Within PBEsol on HSE06 geometries, a pair made of a substitutional C impurity at the O site and a substitutional Ca impurity at the Hf site (C$_\text{O}$–Ca$_\text{Hf}$) in monoclinic hafnia (space group P2$_1$/c, monoclinic) (charge 0, spin 1, on the O site with 3 Hf at a mean 2.08 Å, about C1 symmetry, nucleus: Ca with 6 O at 2.16 to 2.36 Å and 1 C at 2.42 Å, part of the defect, 2.42 Å from the atom with the most spin) (remark: the isotropic part lacks core polarization) is found to have an isotropic ⁴³Ca hyperfine coupling a of 0.27 MHz and an axial ⁴³Ca hyperfine coupling b (A∥ = a + 2b) of -1.17 MHz. Within DD-PBE0 on HSE06 geometries, a pair made of a substitutional Ca impurity at the Y site and a substitutional Ge impurity at the Y site (Ca$_\text{Y}$–Ge$_\text{Y}$) in cubic yttria (space group Ia$\bar{3}$, cubic) (charge +1, spin 1/2, on the Y site with 6 O at a mean 2.28 Å and the Y site with 6 O at a mean 2.28 Å, about C1 symmetry, nucleus: Ca with 6 O at 2.32 to 2.60 Å, part of the defect, 2.38 Å from the atom with the most spin) (remark: the isotropic part lacks core polarization) is found to have an isotropic ⁴³Ca hyperfine coupling a of 2.73 MHz and an axial ⁴³Ca hyperfine coupling b (A∥ = a + 2b) of -0.11 MHz. A pair made of a substitutional Ca impurity at the Ga site and a substitutional Ca impurity at the Ga site (Ca$_\text{Ga}$–Ca$_\text{Ga}$) in hexagonal gallium nitride (charge -1, spin 1/2, about Cs symmetry, nucleus: Ca with 4 N at 2.20 to 2.24 Å, part of the defect, 2.24 Å from the atom with the most spin) was studied in DD-PBE0 on HSE06 geometries (remark: the isotropic part lacks core polarization), where its isotropic ⁴³Ca hyperfine coupling a equals -13.9 MHz and its axial ⁴³Ca hyperfine coupling b (A∥ = a + 2b) equals -5.92 MHz. Within DD-PBE0 on HSE06 geometries, a pair made of a substitutional Ca impurity at the Al site and a substitutional N impurity at the O site (Ca$_\text{Al}$–N$_\text{O}$) in α-aluminum oxide (space group R$\bar{3}$c, rhombohedral) (charge +1, spin 1/2, about C1 symmetry, nucleus: Ca with 5 O at 2.09 to 2.50 Å and 1 N at 2.40 Å, part of the defect, 2.4 Å from the atom with the most spin) (remark: this charge is never the stable one; the isotropic part lacks core polarization) is found to have an isotropic ⁴³Ca hyperfine coupling a of 1.42 MHz and an axial ⁴³Ca hyperfine coupling b (A∥ = a + 2b) of -0.14 MHz. Within DD-PBE0 on HSE06 geometries, a pair made of a substitutional Ca impurity at the Al site and a substitutional Ca impurity at the Al site (Ca$_\text{Al}$–Ca$_\text{Al}$) in wurtzite aluminum nitride (charge -1, spin 1/2, about Cs symmetry, nucleus: Ca with 4 N at 2.18 to 2.24 Å, part of the defect, 2.21 Å from the atom with the most spin) (remark: the isotropic part lacks core polarization) is found to have an isotropic ⁴³Ca hyperfine coupling a of -10.6 MHz and an axial ⁴³Ca hyperfine coupling b (A∥ = a + 2b) of -6.36 MHz.